Simulation summary

r2SCAN gives K5LiAs2 in R-3m a volume of 32.3 Å³ per atom.
PET-OMat-S (machine-learned potential) gives Nb2Co in I4/mcm a volume of 15.7 Å³ per atom.
HSE06 gives Mg4ZnSSe4 in P1 a volume of 24.8 Å³ per atom.
PBEsol predicts that Ni7PdCu2Ag2 in P1 has a volume of 12.0 Å³ per atom.
PET-OMAD-S+D3(BJ) (machine-learned potential) predicts that LuAgTe2 in P-421m (remark: doubtful: it relaxed to a cell whose proportions differ from the given one's by over 8%) has a volume of 25.6 Å³ per atom.
PBEsol predicts that Cr3Co5 in Cmmm has a volume of 10.3 Å³ per atom.
MACE-MPA-0 (machine-learned potential) predicts that Ta3Mo2Rh in P4/mmm has a volume of 16.7 Å³ per atom.
SevenNet-0 (machine-learned potential) predicts that LaTeSe2O in P4/nmm has a volume of 25.0 Å³ per atom.
HSE03+SOC gives SrCaZr2N4 in Imma a volume of 13.8 Å³ per atom.
HSE06 gives Ca2ZnNAs in P21/m a volume of 19.8 Å³ per atom.
r2SCAN predicts that FeCoPtNi in I-4m2 has a volume of 12.3 Å³ per atom.
SevenNet-0 (machine-learned potential) gives InSbO4 in Cmmm a volume of 12.8 Å³ per atom.
r2SCAN gives ordered Ga0.5Al0.5N in Pna21 a volume of 10.9 Å³ per atom.
PBEsol predicts that VRu2Zn in Immm has a volume of 13.1 Å³ per atom.
r2SCAN gives YAuAgIn in Imm2 a volume of 20.9 Å³ per atom.
TM predicts that ordered Mg0.5Cd0.5Te in P4/mmm has a volume of 26.5 Å³ per atom.
r²SCAN+SOC gives ZrPS in P4/nmm a volume of 17.0 Å³ per atom.
r2SCAN predicts that Sc4SbAs3O12 in R3m has a volume of 14.6 Å³ per atom.
r2SCAN gives VSbRh6 in P4/mmm a volume of 14.3 Å³ per atom.
PET-MAD-S 1.6+D3(BJ) (machine-learned potential) predicts that AsSe2 in C2/m has a volume of 25.6 Å³ per atom.
PET-OMat-S (machine-learned potential) predicts that MoPd3 in R-3m has a volume of 15.3 Å³ per atom.
BEEF-vdW gives ordered Ba0.5Ca0.5P in P-6m2 a volume of 29.4 Å³ per atom.
PET-OMat-S (machine-learned potential) gives CaPd3Au2 in R-3m a volume of 17.7 Å³ per atom.
r2SCAN predicts that Cr8B3C in P422 has a volume of 9.1 Å³ per atom.